Calculated properties

Formula  Symmetry  Case  Functional  Remark  Result
Sc₅Cu₂  C2/c, #15  neutral copper monovacancy, supercell size: 28 atoms  HSE06  -  mean density of states in a window of roughly ±0.4 eV centred on EF 0.663 states/eV per atom
HfTaCN  P3m1, #156  -  r²SCAN+rVV10  -  mean density of states in a window of roughly ±0.4 eV centred on EF 0.181 states/eV per atom
fluorite-type PtSn₂  -  germanium on the platinum site, 1/8 substitution  HSE06  doubtful  mean density of states in a window of roughly ±0.4 eV centred on EF 0.376 states/eV per atom
A15 Ti₃Sb  -  gallium on the antimony site, with 12.5% gallium  PBEsol  -  mean density of states in a window of roughly ±0.4 eV centred on EF 1.461 states/eV per atom
barium iridium trioxide  C2/c, #15  -  HSE12s  -  mean density of states in a window of roughly ±0.4 eV centred on EF 0.377 states/eV per atom
Sr₂Ir₃PtGa₄  P4̄m2, #115  silicon on the gallium site (site 1 of 3), 1/16 substitution  HSE12  -  mean density of states in a window of roughly ±0.4 eV centred on EF 0.271 states/eV per atom
anti-ThCr2Si2-type La₂BiO₂  -  hydrogen on the oxygen site, 1/10 substitution  r²SCAN  -  mean density of states in a window of roughly ±0.4 eV centred on EF 0.172 states/eV per atom
Hf₂V₂SiGe  Cmcm, #63  -  LAK  -  mean density of states in a window of roughly ±0.4 eV centred on EF 0.487 states/eV per atom
V₄AgTe₈  I4̄m2, #119  neutral tellurium monovacancy (4-fold site), supercell size: 26 atoms  r²SCAN  -  mean density of states in a window of roughly ±0.4 eV centred on EF 0.493 states/eV per atom; spin polarization near EF 50.30 %; net spin magnetic moment per cell 13.68 μB; maximum local spin moment 2.056 μB
Ti₆Ru₅Ir  Immm, #71  hafnium on the titanium site (next to 2 Ir and 6 Ru), 1/12 substitution  PBEsol  doubtful: it relaxed to a cell whose proportions differ from the given one's by over 8%  mean density of states in a window of roughly ±0.4 eV centred on EF 0.506 states/eV per atom
HfZrSe2Te2  P-3m1  neutral Te-on-Se antisite (next to 3 Hf), 48-atom cell  MVS  -  mean density of states in a window of roughly ±0.4 eV centred on EF 0.102 states/eV per atom
In2Se  P63/mmc  neutral Se vacancy, 24-atom cell  r²SCAN+SOC  -  mean density of states in a window of roughly ±0.4 eV centred on EF 0.321 states/eV per atom